GGA-PBEsol run on NbPtS2Se2 (Pm) finished: density of states within about 0.2 eV of the Fermi level = 0.518 states/eV per atom
GGA-PBEsol run on NbPt3Al2 (P4/mmm) finished: density of states within about 0.2 eV of the Fermi level = 0.491 states/eV per atom
DFT-LDA run on Hf2TiSe2Te4 (C2/m), isolated sheet, 1 layer finished: density of states within about 0.2 eV of the Fermi level = 0.287 states/eV per atom
HSE run on CoCuSn4 (R-3m) finished: density of states within about 0.2 eV of the Fermi level = 0.324 states/eV per atom
HSE run on PrCoGe (P4/nmm) finished: density of states within about 0.2 eV of the Fermi level = 0.449 states/eV per atom, spin polarisation near the Fermi level = 1.74 %, largest spin moment on one atom = 1.894 μB
r²SCAN run on Fe5Ir (Cmmm) finished: density of states within about 0.2 eV of the Fermi level = 0.459 states/eV per atom, spin polarisation near the Fermi level = -16.21 %, largest spin moment on one atom = 2.794 μB
GGA-PBEsol run on (100)-oriented Ta2Co surface (I4/mcm), 6.1 Å film finished: density of states within about 0.2 eV of the Fermi level = 1.243 states/eV per atom
vdW-DF3-opt1 run on (10-10)-oriented TiRhGe surface (P6_3/mmc), 11.2 Å film finished: density of states within about 0.2 eV of the Fermi level = 0.789 states/eV per atom
HSE run on (110)-oriented Au2Cu3 surface (Immm), 8.6 Å film finished: density of states within about 0.2 eV of the Fermi level = 0.271 states/eV per atom
HSE run on Y4PdCu2Zn (R-3m), (11-20) surface, 9.8 Å film finished: density of states within about 0.2 eV of the Fermi level = 0.699 states/eV per atom
WC run on Ti3RuZn2 (P4/mmm) finished: density of states within about 0.2 eV of the Fermi level = 0.460 states/eV per atom
DFT-LDA run on (11-20)-oriented delafossite PdCoO2 surface, 5.6 Å film finished: density of states within about 0.2 eV of the Fermi level = 0.729 states/eV per atom, spin polarisation near the Fermi level = -36.12 %, largest spin moment on one atom = 1.316 μB